Formula	System	Functional	Remark	Ga 2p BE shift vs. the same atom without the defect [eV]
amorphous Al2O3 on amorphous In3GaZn2O8	Ga atom (bonded to 4 O at 1.81 to 1.87 Å; 3.4 Å from the defect's centre; 0.2 Å into the amorphous In3GaZn2O8 from the interface) at an O vacancy with added NH (charge +3; spin moment 1 μB; 1.0 Å into the amorphous In3GaZn2O8 from the interface) in a stack	HSE06 ΔSCF	atoms' shifts narrowly missed their lab check; one small model of the interface; the mean of any spin-split line; includes a wider rearrangement of the stack; atoms move off their sites	0.70